First-principles data

Formula, Space group, System, Method, Remark, Result, measured
ordered Si0.75Ge0.25O2, No. 123, -, PBE, -, calculated E_gap 0.8 eV, -
Sn2SeTe, R-3m, at 3 GPa, PBE, without LO-TO splitting, highest Γ-point phonon frequency 134 cm-1, -
Li2HfMoO6, No. 146, +0.8% isotropic strain within the (0001) plane, HSE06, -, calculated smallest direct gap 4.613 eV, -
RuSi2, Fm-3m, on the lattice of NiSi2, optB88-vdW, -, density of states at the Fermi energy 0.710 states/eV per atom; average Fermi velocity 5.745 10⁵ m/s, -
GaSnSbS4, -, 2D sheet, HSEsol, doubtful, electron affinity 4.6 eV, -
TiOsP, No. 189, -, r2SCAN, "doubtful: the average over energy may be far from the value at the Fermi level itself, and can even change the other way", density of electronic states g(E) within roughly 0.2 eV on either side of the Fermi level 0.660 states/eV per atom, -
ThCoSn4, No. 63, -, r2SCAN, -, volume 23 A^3/atom, -
hafnium disulfide (HfS2), No. 164, at the lattice parameters of HfSe2, LDA, -, bulk modulus K 16 GPa, unstrained HfS2 (P-3m1): bulk modulus 31.9 GPa
GeSi2O6, No. 5, +3% biaxial (001) strain at constant perpendicular cell length, r2SCAN, -, average electron effective mass 0.53 m₀, -
Si5CGe4, No. 44, +1.5% isotropic strain within the (001) plane, MACE-MPA-0 (machine-learned potential), -, E_strained − E_unstrained 2.473 meV per atom; ⟨σ∥⟩ (tension positive) 1.362 GPa, -
Ti, Fm-3m, -, EAM (force field), -, polycrystalline longitudinal sound velocity 5.697 km/s; transverse sound velocity vt of the polycrystalline aggregate 2.770 km/s; elastic-constant Debye temperature TD 354.1 K, "Ti (P63/mmc): longitudinal speed of sound 6100 m/s, or 6.1 km/s (typical value), transverse speed of sound 3125 m/s (298 K); Ti (hexagonal, P63/mmc): Debye temperature 426 K (approximate)"
LaCo2GeSi, No. 129, -, PBE, -, volume 16 A^3/atom, -